Computed values

1. V2ON in R-3m: PBE atomic volume 9.3 Å3/atom
2. NaLiGeF6 in P312, trigonal: PBE0 theoretical band gap E_g 9.62 eV
3. TiSnSb in Fddd, orthorhombic: r2SCAN mass density 7.31 g/cm^3, signed distance to the hull of all other phases (positive above) 49 meV atom⁻¹, cohesive energy E_c 3.83 eV per atom, density of states at the Fermi energy 0.52 per eV per atom
4. LaNiO2(OH) in Pmc21, orthorhombic, transition: Néel: r²SCAN+U fit to orders mean-field Néel temperature T_N from energy mapping 301 K, Curie-Weiss temperature from energy mapping -314 K, magnon bandwidth from energy mapping 78 meV, spin-wave velocity (total-energy mapping) 29.4 km s⁻¹
5. Sm2Mn3O8 in C2/m, monoclinic: r²SCAN+U (remark: 4f moments left out; the magnetic order is undecided) total magnetic moment per atom 0.85 μ_B/atom
6. KMn2SbTe in I4mm: r²SCAN+rVV10 max. AM spin splitting 0.61 eV, average altermagnetic (AM) splitting of opposite-spin bands 0.255 eV, energy of the lowest non-altermagnetic order relative to the lowest altermagnetic order 3.5 meV per magnetic atom
7. NiB in Pbca: r2SCAN discrepancy between the Ni d states below E_F and those of Cu 0.61 eV
8. ScCo3B2 in P6/mmm: r2SCAN magnitude of the spin polarization at the Fermi level 5 %, min(E_non-FM) − E_FM -7 meV per magnetic atom
9. CsRbNb2Cl6 in Fm-3m: r²SCAN+rVV10 atomic volume 26.6 Å3/atom
10. BaCu2GeSe4 in P3221, trigonal: HSEsol atomic volume 24.3 Å3/atom
11. LiFeF4 in I41md: PBE0 site magnetic moment (max.) 4.06 μB, volume magnetization μ_0M 0.00 T, min(E_non-FM) − E_FM -40 meV per magnetic atom
12. RbCa2Ta3O10 in P4/mmm, tetragonal: r²SCAN+rVV10 total magnetic moment per atom 0.00 μ_B/atom
13. CsNiF6 in R-3, rhombohedral: r²SCAN+U site magnetic moment (max.) 0.15 μB, volume magnetization μ_0M 0.09 T, magnitude of the spin polarization at the Fermi level 100 %, min(E_non-FM) − E_FM 24 meV per magnetic atom
14. LaIr3PbB in P6/mmm, hexagonal: r2SCAN G-modulus 50 GPa, tensile modulus 137 GPa
15. CdF3 in Im-3: PBE atomic volume 18.7 Å3/atom
16. Li2PdCuH6 in Fm-3m, cubic: r2SCAN total magnetic moment per atom 0.00 μ_B/atom